Simulation summary

The (10-11) face of AlMo2 [#164] (11.0 Å film) was studied in v2-sregTM, where its density of states within about 0.2 eV of the Fermi level equals 0.585 states/eV per atom. Within hybrid DFT (HSE06), the (111) surface of Mg2Sc6N [Fm-3m] (15.7 Å film) is found to have a density of states within about 0.2 eV of the Fermi level of 0.601 states/eV per atom. A (11-20) film of WTi2VC4 (about 8 Å thick, with Ta for the outermost Ti) was studied in DFT (LDA), where its density of states within about 0.2 eV of the Fermi level equals 0.501 states/eV per atom. Within r2SCAN+rVV10, Al3Co [#194] is found to have a density of states within about 0.2 eV of the Fermi level of 0.175 states/eV per atom.